Si(111) with a monolayer of H (one on each outermost Si atom), etch step (*Si)GeHF2 + HF(g) + H2O(g) → *SiH + GeHF3(g) + H2O(g) (HF breaking the last Ge-Si back bond, with H2O as the proton's relay), in-plane cell area of 1.15 nm² by HSE06-D3(BJ)//r2SCAN+rVV10 (remark: its k-points omit Γ, so the gap may be too wide) -> theoretical gap of the thin slab with its surface states (before the step) 1.85 eV, highest occupied level of the slab (before the step, relative to vacuum) -5.75 eV, lowest unoccupied level of the slab (before the step, relative to vacuum) -3.90 eV, theoretical gap of the thin slab with its surface states (at the transition state) 1.86 eV, theoretical gap of the thin slab with its surface states (after the step, with any gaseous product gone) 1.85 eV, highest occupied level of the slab (after the step, with any gaseous product gone, relative to vacuum) -5.27 eV
Ir(111), with a quarter layer of O in fcc hollows (2×2), surface Ir atom (bonded to O and 9 Ir, and to I of the adsorbate; 1.1 Å below the adsorbate-free surface's top heavy atom; one of 3 alike) beside intact adsorbed HfI4, coverage 0.98 per nm² by r2SCAN+rVV10 (remark: partly dissociated, with a bond stretched by over 18%; at best metastable, as a reacted form is lower; a bond of the surface opens) -> bond length Ir-O 2.06 Å, shortest bond length Ir-Ir 2.63 Å, longest bond length Ir-Ir 2.82 Å, bond length Ir-I (to the adsorbate) 2.83 Å
TiO2:Ga,Ta (rutile, 1 Ga_Ti + 1 Ta_Ti in 16 f.u.), lowest arrangement found, stress-free, space group Fmmm, the ideal rutile cell's axes a ≤ b, single domain at 0 K and fixed strain by LDA (remark: the same calculation in r2SCAN+rVV10 missed its lab check; undoped rutile TiO2 comes out much too soft) -> permittivity between fields of ±1 MV/cm (along b) 158, polarization induced by 1 MV/cm (along b) 13.94 μC/cm², energy density stored at 1 MV/cm (along b) 6.37 J/cm³
a-HfO2 (6.7 OH/nm²), dimethylbis(methylcyclopentadienyl)hafnium adsorbed on a full inhibitor layer of butanethiol (bound by BuSH + OH* → C4H9S* + H2O; 3.3 per nm²), less one molecule per cell,, 1.19 nm² periodic slab, gas held at 10 Pa by transition-state theory on HSE06-D3(BJ)//r2SCAN+rVV10 (remark: not checked against measurements; one patch of a glass that a learned potential made; with estimated vibrations) -> log10 of the equilibrium fractional coverage by the intact molecule, ignoring reactions (250 °C) -5.8